formula	symmetry	theory	result
ZrBr₂Cl₂	P2/c	HSE06	theoretical minimum direct energy gap 4.04 eV; theoretical band gap in the presence of spin-orbit coupling 4.00 eV
C12H12Cl2CoN2	P-1	HSE06	theoretical minimum direct energy gap 4.12 eV
Ga₂PtCl₈	C2/m	HSE06	theoretical minimum direct energy gap 3.81 eV; theoretical band gap in the presence of spin-orbit coupling 3.59 eV; theoretical lowest direct energy gap with spin–orbit effects 3.61 eV
PtK₂As₂	Cmcm	HSE06	theoretical minimum direct energy gap 0.86 eV; theoretical band gap in the presence of spin-orbit coupling 0.85 eV; theoretical lowest direct energy gap with spin–orbit effects 0.87 eV
CsKTcO4	P21/m	r2SCAN	theoretical minimum direct energy gap 0.27 eV
WNb₂TaSe₈	Imm2	HSE06	theoretical minimum direct energy gap 0.39 eV
C₃H₁₁N₁₁O₃	P1̄	HSE06	theoretical minimum direct energy gap 4.43 eV; theoretical band gap in the presence of spin-orbit coupling 4.34 eV
BiV3O9	C2221	HSE06	theoretical minimum direct energy gap 4.07 eV; theoretical band gap in the presence of spin-orbit coupling 3.81 eV; theoretical lowest direct energy gap with spin–orbit effects 3.87 eV
FrZnCmTe₃	Cmcm	HSE06	theoretical minimum direct energy gap 2.16 eV; theoretical band gap in the presence of spin-orbit coupling 1.89 eV
Sn₂OF₅	C2/m	GW (G0W0 from r2SCAN)	theoretical minimum direct energy gap 5.42 eV; quasiparticle residue at the top of the valence band 0.80; CBM quasiparticle weight Z 0.84; theoretical band gap in the presence of spin-orbit coupling 4.84 eV; theoretical lowest direct energy gap with spin–orbit effects 5.42 eV
Cd₂LiNaF₆	R3	HSE06	theoretical minimum direct energy gap 5.76 eV; theoretical band gap in the presence of spin-orbit coupling 5.74 eV
Ag₂SrSiSe₂S₂	C2	HSE06	theoretical minimum direct energy gap 1.82 eV; theoretical band gap in the presence of spin-orbit coupling 1.37 eV
Ca2Ag3AsO6	C2/m	HSE06	theoretical minimum direct energy gap 2.40 eV; theoretical band gap in the presence of spin-orbit coupling 2.28 eV
RbNa2Sn2Cl7	Imm2	r2SCAN+rVV10	theoretical minimum direct energy gap 2.17 eV; theoretical band gap in the presence of spin-orbit coupling 1.98 eV
Ca2PuZrN4	P2/m	HSE06	theoretical minimum direct energy gap 1.53 eV
Sn₂CrF₆	P1̄	HSE06	theoretical minimum direct energy gap 3.17 eV; theoretical band gap in the presence of spin-orbit coupling 3.11 eV